Relaxed structures from a DFT study of O on P's site next to a vacancy of Ga in GaP (F-43m)

They can include metastable forms, forms that only their symmetry keeps from distorting, and reference structures, such as a clean host or a free molecule. Many lattices were held, and may come from another functional. Learned potentials proposed many of the starting structures, and made any amorphous part.

A supercell with the defect (31 Ga, 1 O and 31 P atoms, charge -2), relaxed in r2SCAN:
63
Lattice="0 0 10.9039 0 10.9039 0 -10.9039 0 0" pbc="T T T"
Ga -0.013 0.002 0.001
Ga -5.395 0.052 0.046
Ga -0.022 5.436 0.042
Ga -8.175 8.166 0.003
Ga -2.74 8.15 0.037
Ga -2.798 2.65 0.051
Ga -8.112 2.77 0.066
Ga -5.535 5.36 0.071
P -9.538 1.353 1.361
P -1.44 4.066 1.425
P -4.112 6.737 1.423
P -9.53 6.794 1.384
P -1.377 9.542 1.377
P -6.82 9.552 1.356
P -4.223 1.487 1.452
P -6.681 3.928 1.497
Ga -2.818 0.07 2.629
Ga -8.107 5.36 2.644
Ga -10.898 2.725 2.722
Ga -5.461 8.184 2.717
Ga -0.009 8.168 2.714
Ga -8.132 0.051 2.781
Ga -2.826 5.357 2.923
P -6.726 1.486 3.955
P -1.45 1.43 4.057
P -9.521 4.083 4.086
P -6.755 6.737 4.066
P -1.373 6.809 4.113
P -9.55 9.537 4.084
P -4.105 9.57 4.074
O -3.783 4.391 4.394
Ga -0.036 0.046 5.432
Ga -5.55 0.07 5.36
Ga -8.126 2.649 5.381
Ga -2.823 2.926 5.354
Ga -5.254 5.357 5.351
Ga -10.879 5.451 5.447
Ga -8.14 8.15 5.439
Ga -2.74 8.213 5.438
P -4.121 1.43 6.727
P -6.752 4.066 6.737
P -9.545 1.375 6.805
P -1.367 4.113 6.811
P -9.521 6.81 6.82
P -4.065 6.809 6.805
P -6.801 9.542 6.802
P -1.368 9.559 6.81
Ga -2.747 0.046 8.141
Ga -8.177 0.002 8.166
Ga -5.456 2.726 8.183
Ga -0.002 2.725 8.176
Ga -8.135 5.435 8.156
Ga -2.731 5.451 8.203
Ga -5.464 8.168 8.169
Ga 0 8.184 8.177
P -6.816 1.354 9.544
P -1.373 1.375 9.537
P -9.539 9.539 9.543
P -4.094 9.537 9.531
P -9.53 4.075 9.551
P -4.092 4.084 9.56
P -6.794 6.795 9.551
P -1.358 6.811 9.56

A supercell with the defect (31 Ga, 1 O and 31 P atoms, charge -2), relaxed in HSE06:
63
Lattice="0 0 10.9039 0 10.9039 0 -10.9039 0 0" pbc="T T T"
Ga -0.012 0.001 0.001
Ga -5.397 0.051 0.047
Ga -0.022 5.435 0.043
Ga -8.175 8.164 0.002
Ga -2.74 8.151 0.038
Ga -2.803 2.646 0.054
Ga -8.112 2.771 0.066
Ga -5.536 5.358 0.072
P -9.539 1.354 1.36
P -1.444 4.067 1.426
P -4.111 6.736 1.423
P -9.531 6.794 1.384
P -6.823 9.549 1.356
P -1.378 9.543 1.378
P -4.232 1.49 1.456
P -6.678 3.923 1.498
Ga -2.821 0.073 2.629
Ga -8.104 5.357 2.642
Ga -10.9 2.725 2.722
Ga -5.46 8.182 2.718
Ga -0.008 8.168 2.716
Ga -8.131 0.051 2.782
Ga -2.828 5.356 2.927
P -6.721 1.489 3.947
P -1.453 1.431 4.059
P -9.522 4.083 4.084
P -6.754 6.736 4.067
P -1.373 6.809 4.113
P -9.55 9.537 4.085
P -4.104 9.569 4.074
O -3.777 4.398 4.401
Ga -0.035 0.046 5.431
Ga -5.549 0.072 5.358
Ga -8.124 2.646 5.376
Ga -2.824 2.93 5.354
Ga -5.251 5.356 5.351
Ga -10.878 5.451 5.447
Ga -8.14 8.15 5.439
Ga -2.738 8.214 5.44
P -4.119 1.431 6.726
P -6.752 4.067 6.734
P -9.545 1.375 6.804
P -1.366 4.113 6.811
P -9.521 6.811 6.819
P -4.064 6.809 6.806
P -6.8 9.542 6.8
P -1.367 9.56 6.81
Ga -2.747 0.046 8.142
Ga -8.178 0.001 8.165
Ga -5.456 2.725 8.182
Ga -0.002 2.724 8.176
Ga -8.135 5.434 8.155
Ga -2.73 5.451 8.204
Ga -5.462 8.168 8.17
Ga 0 8.183 8.178
P -6.818 1.354 9.542
P -1.374 1.375 9.538
P -6.794 6.794 9.55
P -9.54 9.539 9.542
P -4.093 9.538 9.532
P -9.531 4.076 9.55
P -4.093 4.084 9.559
P -1.359 6.811 9.56

A supercell with the defect (31 Ga, 1 O and 31 P atoms, charge -2), relaxed in PBEsol:
63
Lattice="0 0 10.9039 0 10.9039 0 -10.9039 0 0" pbc="T T T"
Ga -5.399 0.05 0.045
Ga -0.021 5.434 0.044
Ga -8.176 8.159 0.001
Ga -2.74 8.151 0.037
Ga -0.015 10.902 -0.001
Ga -2.804 2.646 0.055
Ga -8.106 2.763 0.071
Ga -5.538 5.347 0.081
P -9.54 1.35 1.359
P -1.444 4.064 1.425
P -4.112 6.735 1.422
P -9.524 6.786 1.388
P -6.824 9.549 1.354
P -1.383 9.547 1.38
P -4.259 1.511 1.463
P -6.653 3.884 1.524
Ga -2.831 0.082 2.621
Ga -8.096 5.346 2.64
Ga -10.899 2.725 2.721
Ga -5.461 8.183 2.717
Ga -0.008 8.168 2.711
Ga -8.133 0.05 2.779
Ga -2.823 5.361 2.928
P -6.716 1.511 3.919
P -1.456 1.432 4.054
P -9.52 4.083 4.085
P -6.756 6.735 4.065
P -1.37 6.813 4.115
P -9.551 9.539 4.082
P -4.109 9.577 4.069
O -3.78 4.394 4.398
Ga -5.557 0.082 5.347
Ga -0.039 0.049 5.43
Ga -8.124 2.645 5.374
Ga -2.819 2.933 5.359
Ga -5.251 5.361 5.356
Ga -10.877 5.452 5.448
Ga -8.141 8.151 5.438
Ga -2.742 8.219 5.435
P -4.124 1.432 6.721
P -6.753 4.064 6.734
P -9.543 1.374 6.802
P -1.361 4.114 6.817
P -9.519 6.811 6.821
P -4.062 6.813 6.808
P -6.798 9.546 6.795
P -1.368 9.561 6.81
Ga -2.749 0.049 8.139
Ga -10.901 2.724 8.181
Ga -5.456 2.725 8.183
Ga -8.134 5.434 8.157
Ga -2.73 5.452 8.205
Ga -5.467 8.169 8.17
Ga -0.001 8.183 8.177
Ga -8.179 10.902 8.163
P -6.818 1.35 9.542
P -1.376 1.375 9.539
P -9.539 9.537 9.543
P -4.096 9.539 9.531
P -9.524 4.073 9.558
P -4.093 4.083 9.561
P -6.79 6.787 9.556
P -1.357 6.81 9.562

A supercell with the defect (31 Ga, 1 O and 31 P atoms, charge -2), relaxed in RPBE:
63
Lattice="0 0 10.9039 0 10.9039 0 -10.9039 0 0" pbc="T T T"
Ga -0.013 -0.001 -0.001
Ga -0.02 5.434 0.042
Ga -2.74 8.15 0.037
Ga -8.176 8.163 0.003
Ga -5.391 0.062 0.057
Ga -2.811 2.643 0.059
Ga -8.096 2.771 0.082
Ga -5.542 5.339 0.085
P -9.536 1.351 1.36
P -1.442 4.065 1.418
P -4.114 6.736 1.416
P -9.522 6.786 1.388
P -1.383 9.548 1.38
P -6.823 9.554 1.355
P -4.272 1.536 1.489
P -6.629 3.869 1.548
Ga -2.836 0.085 2.618
Ga -8.092 5.339 2.636
Ga -10.899 2.725 2.72
Ga -5.462 8.184 2.716
Ga -0.005 8.171 2.714
Ga -8.121 0.062 2.787
Ga -2.826 5.358 2.908
P -6.69 1.535 3.907
P -1.454 1.425 4.053
P -9.521 4.083 4.084
P -6.762 6.736 4.063
P -1.374 6.81 4.109
P -9.543 9.543 4.085
P -4.108 9.576 4.07
O -3.813 4.364 4.366
Ga -5.56 0.085 5.342
Ga -0.038 0.048 5.428
Ga -8.119 2.643 5.368
Ga -2.824 2.913 5.353
Ga -5.27 5.358 5.352
Ga -10.881 5.45 5.445
Ga -8.142 8.15 5.438
Ga -2.744 8.216 5.434
P -4.125 1.425 6.724
P -6.76 4.065 6.736
P -9.541 1.374 6.801
P -1.367 4.108 6.811
P -9.522 6.809 6.82
P -4.069 6.809 6.804
P -6.798 9.547 6.795
P -1.369 9.56 6.809
Ga -2.75 0.048 8.14
Ga -8.179 -0.001 8.165
Ga -10.901 2.726 8.181
Ga -5.458 2.725 8.183
Ga -8.136 5.434 8.158
Ga -2.732 5.45 8.201
Ga -5.464 8.171 8.173
Ga -0.003 8.183 8.175
P -6.818 1.351 9.545
P -1.377 1.375 9.541
P -9.54 9.537 9.542
P -4.092 9.543 9.539
P -9.52 4.073 9.562
P -4.093 4.083 9.56
P -6.79 6.786 9.559
P -1.357 6.809 9.56
